Computed values

Compound	Symmetry	Case	Functional	Result
TiPd2	I4/mmm	-2% uniaxial strain along [001]	PBEsol	density of states within about 0.2 eV of the Fermi energy 0.702 states/eV per atom; mean Fermi velocity ⟨v_F⟩ 3.186 10⁵ m/s; strain energy per atom 2.897 meV per atom; tension-positive uniaxial stress -3.271 GPa
LiGaS2	I-42d	-	rev-vdW-DF2	θ_D from the mean sound velocity 332.7 K